DFT results

MoVS3Te (P3m1, #156) was studied in DFT-HSE06, where its largest on-site spin moment equals 1.352 μ_B.
Within DFT-PBEsol, lithium on the aluminum site (Li_Al) (site 4 of 4) in Mo3Al8 (C2/m, #12) (1 in 24) is found to have a substitution energy of 1.11 eV.
A neutral C interstitial in RhPd2In4 (I4/mmm) (28-atom cell, from the pure elements) was studied in DFT-PBEsol, where its defect formation energy equals 4.01 eV.
the Sr2ZnSb2 (100) surface (Cmc21, #36) (9.2 Å film) was studied in r²SCAN+D3(BJ)-ATM, where its electron affinity equals 2.82 eV.